Calculated properties

HfTi4Se8 (R-3m, No. 166) by r2SCAN -> Ti–Se nearest-neighbor distance 2.56 Å, Hf–Se nearest-neighbor distance 2.64 Å
Nb6InSn (Amm2, No. 38) by r2SCAN -> distance between nearest niobium atoms 2.80 Å, Nb–In nearest-neighbor distance 2.86 Å, Nb–Sn nearest-neighbor distance 2.87 Å
FrCr5Se8 (C2/m) by r2SCAN -> Cr–Se nearest-neighbor distance 2.48 Å, Fr–Se nearest-neighbor distance 3.66 Å
Rb2Co2NpS4 (C2/m, No. 12) by r2SCAN -> Co–S nearest-neighbor distance 2.34 Å, Np–S nearest-neighbor distance 2.76 Å, Rb–S nearest-neighbor distance 3.33 Å